When N2H4* + F* → NH2NH* + HF* on Ru(0001) is calculated with harmonic transition-state theory on r2SCAN+rVV10//rev-vdW-DF2 (remark: the same calculation in rev-vdW-DF2 missed its lab check on barriers; a lower minimum lies just before the saddle), the 200 °C forward rate constant per site at unit coverages, log10(k/s⁻¹) is 7.9, the 300 °C forward rate constant per site at unit coverages, log10(k/s⁻¹) is 8.9 and the 400 °C forward rate constant per site at unit coverages, log10(k/s⁻¹) is 9.5.
We ran harmonic transition-state theory on optB88-vdW//rev-vdW-DF2 on the elementary step *PtF6 + *SiI3 → *PtF5 + *SiFI3 on the Si-terminated (011) surface of PtSi (b < a < c setting) (remark: the same calculation in rev-vdW-DF2 missed its lab check on barriers; a pose with a barely broken bond is lower; no saddle, as the path falls straight to the products; further bonds break past the saddle) and found that its 200 °C forward rate constant per site at unit coverages, log10(k/s⁻¹) is 13.0, its 300 °C forward rate constant per site at unit coverages, log10(k/s⁻¹) is 13.1, its 400 °C forward rate constant per site at unit coverages, log10(k/s⁻¹) is 13.1 and its log10 of the reverse rate coefficient in s⁻¹ per surface site at 300 °C, for unit coverages of the reacting species is 3.4.
When *MoOI4 → *MoOI3 + *I on t-MoSi2(112) (tetragonal phase, Si-terminated) is calculated with harmonic transition-state theory on RPBE//rev-vdW-DF2 (remark: the surface itself rearranges), the log₁₀ of the forward rate constant kf (s⁻¹) at 200 °C is 9.5, the log₁₀ of the forward rate constant kf (s⁻¹) at 300 °C is 10.0 and the log₁₀ of the forward rate constant kf (s⁻¹) at 400 °C is 10.3.
When the elementary step SiClF3* + * → SiClF2* + F* on C54-TiSi2(111) with Si termination is calculated with harmonic transition-state theory on RPBE//rev-vdW-DF2 (remark: DFT didn't follow the whole path; the reactant is unbound in this method, so this means little), the log₁₀ of the forward rate constant kf (s⁻¹) at 200 °C is 0.5, the log₁₀ of the forward rate constant kf (s⁻¹) at 300 °C is 2.4 and the log₁₀ of the forward rate constant kf (s⁻¹) at 400 °C is 3.8.
We ran harmonic transition-state theory on rev-vdW-DF2 on the elementary step IrH(CO)3* → Ir(CO)3* + H* at the Al/Ir-terminated (110) surface of IrAl (remark: this method missed its lab check on barriers) and found that its log₁₀ of the forward rate constant kf (s⁻¹) at 200 °C is 12.7, its log₁₀ of the forward rate constant kf (s⁻¹) at 300 °C is 12.8, its log₁₀ of the forward rate constant kf (s⁻¹) at 400 °C is 12.9 and its log10 of the reverse rate coefficient in s⁻¹ per surface site at 300 °C, for unit coverages of the reacting species is 7.6.
When the reaction SiClCH3* → SiCH3* + Cl* on Mo(110) is calculated with harmonic transition-state theory on RPBE//rev-vdW-DF2 (remark: the saddle is mainly another motion than the bond's breaking), the log₁₀ of the forward rate constant kf (s⁻¹) at 200 °C is 10.9, the log₁₀ of the forward rate constant kf (s⁻¹) at 300 °C is 11.2, the log₁₀ of the forward rate constant kf (s⁻¹) at 400 °C is 11.4 and the log10 of the reverse rate coefficient in s⁻¹ per surface site at 300 °C, for unit coverages of the reacting species is -2.7.
We ran harmonic transition-state theory on rev-vdW-DF2 on the reaction Ti(N(CH3)2)2Cl2* + H* → Ti(N(CH3)2)Cl2* + HN(CH3)2* on N/Ti-terminated TiN(100) (remark: this method missed its lab check on barriers; the saddle is only one stage's, and another may be higher; DFT didn't follow the whole path) and found that its 200 °C forward rate constant per site at unit coverages, log10(k/s⁻¹) is -0.7, its 300 °C forward rate constant per site at unit coverages, log10(k/s⁻¹) is 1.8, its 400 °C forward rate constant per site at unit coverages, log10(k/s⁻¹) is 3.6 and its log10 of the reverse rate coefficient in s⁻¹ per surface site at 300 °C, for unit coverages of the reacting species is 5.1.
We ran harmonic transition-state theory on RPBE//rev-vdW-DF2 on *CH2CH → *CH2C + *H on t-WSi2(112) (tetragonal phase, Si-terminated) (remark: the barrier may be too low, as DFT didn't follow the whole path) and found that its log₁₀ of the forward rate constant kf (s⁻¹) at 200 °C is 3.5, its log₁₀ of the forward rate constant kf (s⁻¹) at 300 °C is 5.2 and its log₁₀ of the forward rate constant kf (s⁻¹) at 400 °C is 6.4.
We ran harmonic transition-state theory on rev-vdW-DF2 on the reaction CH3CH2CHCH2* → CH3CHCHCH2* + H* on Rh(111) (remark: this method missed its lab check on barriers) and found that its log₁₀ of the forward rate constant kf (s⁻¹) at 200 °C is 10.4, its log₁₀ of the forward rate constant kf (s⁻¹) at 300 °C is 10.8, its log₁₀ of the forward rate constant kf (s⁻¹) at 400 °C is 11.1, its log10 of the reverse rate coefficient in s⁻¹ per surface site at 300 °C, for unit coverages of the reacting species is 6.1 and its log10 of the reaction probability per gas-surface collision at 300 °C is 0.0.
We ran harmonic transition-state theory on RPBE//rev-vdW-DF2 on the reaction CH2C* → CHC* + H* on Si-terminated Mo5Si3(110) (remark: the barrier may be too low, as DFT didn't follow the whole path) and found that its log₁₀ of the forward rate constant kf (s⁻¹) at 200 °C is 1.2, its log₁₀ of the forward rate constant kf (s⁻¹) at 300 °C is 3.3, its log₁₀ of the forward rate constant kf (s⁻¹) at 400 °C is 4.9 and its log10 of the reverse rate coefficient in s⁻¹ per surface site at 300 °C, for unit coverages of the reacting species is 5.8.
When the surface reaction CH3CO_ads → CH3C_ads + O_ads on single-crystal Cu(111) is calculated with harmonic transition-state theory on optB88-vdW//rev-vdW-DF2 (remark: the same calculation in rev-vdW-DF2 missed its lab check on barriers), the log₁₀ of the forward rate constant kf (s⁻¹) at 200 °C is -5.8, the log₁₀ of the forward rate constant kf (s⁻¹) at 300 °C is -2.7, the log₁₀ of the forward rate constant kf (s⁻¹) at 400 °C is -0.6 and the log10 of the reverse rate coefficient in s⁻¹ per surface site at 300 °C, for unit coverages of the reacting species is 5.7.
We ran harmonic transition-state theory on optB88-vdW//rev-vdW-DF2 on Al(N(CH3)2)2F* decomposition to Al(N(CH3)2)2* + F* on the Al termination of RuAl(100) (remark: the same calculation in rev-vdW-DF2 missed its lab check on barriers) and found that its log₁₀ of the forward rate constant kf (s⁻¹) at 200 °C is 1.1, its log₁₀ of the forward rate constant kf (s⁻¹) at 300 °C is 3.3, its log₁₀ of the forward rate constant kf (s⁻¹) at 400 °C is 4.8, its log10 of the reverse rate coefficient in s⁻¹ per surface site at 300 °C, for unit coverages of the reacting species is 9.9 and its log10 of the reaction probability per gas-surface collision at 300 °C is 0.0.
We ran harmonic transition-state theory on RPBE//rev-vdW-DF2 on the reaction BC* → B* + C* on Al/Rh-terminated RhAl(110) and found that its log₁₀ of the forward rate constant kf (s⁻¹) at 200 °C is -3.7, its log₁₀ of the forward rate constant kf (s⁻¹) at 300 °C is -0.7, its log₁₀ of the forward rate constant kf (s⁻¹) at 400 °C is 1.4 and its log10 of the reverse rate coefficient in s⁻¹ per surface site at 300 °C, for unit coverages of the reacting species is 6.4.
We ran harmonic transition-state theory on optB88-vdW//rev-vdW-DF2 on the reaction SiI3OC(CH3)(CHC(CH3)(O))* → SiI2OC(CH3)(CHC(CH3)(O))* + I* on Si-terminated CoSi2(111) (remark: the same calculation in rev-vdW-DF2 missed its lab check on barriers; a lower, chelated state may have been missed) and found that its log₁₀ of the forward rate constant kf (s⁻¹) at 200 °C is 7.8, its log₁₀ of the forward rate constant kf (s⁻¹) at 300 °C is 8.7 and its log₁₀ of the forward rate constant kf (s⁻¹) at 400 °C is 9.3.
We ran harmonic transition-state theory on r2SCAN+rVV10//rev-vdW-DF2 on the reaction CF3C(O)CC(CF3)O* → CC(CF3)O* + CF3CO* on Ir(111) (remark: the same calculation in rev-vdW-DF2 missed its lab check on barriers) and found that its log₁₀ of the forward rate constant kf (s⁻¹) at 200 °C is 7.4, its log₁₀ of the forward rate constant kf (s⁻¹) at 300 °C is 8.3, its log₁₀ of the forward rate constant kf (s⁻¹) at 400 °C is 9.0 and its log10 of the reverse rate coefficient in s⁻¹ per surface site at 300 °C, for unit coverages of the reacting species is 5.1.
When the reaction MoH* → Mo* + H* on Mo/N-terminated β-Mo2N(001) is calculated with harmonic transition-state theory on optB88-vdW//rev-vdW-DF2 (remark: the same calculation in rev-vdW-DF2 missed its lab check on barriers), the log₁₀ of the forward rate constant kf (s⁻¹) at 200 °C is 9.8, the log₁₀ of the forward rate constant kf (s⁻¹) at 300 °C is 10.4, the log₁₀ of the forward rate constant kf (s⁻¹) at 400 °C is 10.9 and the log10 of the reverse rate coefficient in s⁻¹ per surface site at 300 °C, for unit coverages of the reacting species is 11.6.